Computed values

An O atom (bonded to 1 Ga and 3 Zn; 3.27 Å from the defect) at interstitial H (charge +1; as a hydroxyl; nearest metals Ga at 2.4 Å, Ga at 2.6 Å, Zn at 2.7 Å, Zn at 2.9 Å and In at 3.2 Å) in reduced-density amorphous InGaZnO4 (ρ = 4.75 g cm⁻³) was studied in r2SCAN (remark: such values missed their lab check; a learned potential made the glass), where its ¹⁷O quadrupole coupling C_Q (eQV_zz/h) equals -2.15 MHz and its quadrupole asymmetry parameter η equals 0.44.